Simulation summary

3R-MoS2 (R3m), Ag on Mo's site / HSE / nearest-neighbour Ag–S distance, charge state 0: 2.49 Å / off-centre displacement of the Ag atom at charge 0: 0.21 Å / nearest-neighbour Ag–S distance, charge state -1: 2.46 Å / off-centre displacement of the Ag atom at charge -1: 0.27 Å / nearest-neighbour Ag–S distance, charge state -2: 2.54 Å / off-centre displacement of the Ag atom at charge -2: 0.32 Å